First-principles data

1. anatase TiO2 (space group I41/amd), Mg on Ti's site next to N on O's site, charge 0, spin 1/2, about Cs symmetry, nucleus: Ti with 6 O at 1.90 to 1.97 Å, 4.5 Å from the atom with the most spin, mean of 2 alike: PBEsol on HSE06 geometries ⁴⁷Ti isotropic hyperfine coupling constant -0.76 MHz, axial component of the ⁴⁷Ti hyperfine tensor, (A∥ − a<sub>iso</sub>)/2 -0.13 MHz, ⁴⁷Ti quadrupolar coupling constant 11.9 MHz, spin-up minus spin-down electron count in the atom's Voronoi cell 0.001 electrons
2. monoclinic HfO2 (space group P21/c), Ti on Hf's site next to interstitial N, charge 0, spin 1/2, about C1 symmetry, nucleus: Ti with 7 O at 1.94 to 2.54 Å and 1 N at 2.04 Å, part of the defect, 2.04 Å from the atom with the most spin: PBEsol on HSE06 geometries (remark: transition-metal guests' couplings missed their lab check; this charge is never the stable one; much of the isotropic part may be the PAW potential's error; the orbital term is left out, and may be large) ⁴⁷Ti isotropic hyperfine coupling constant 1.98 MHz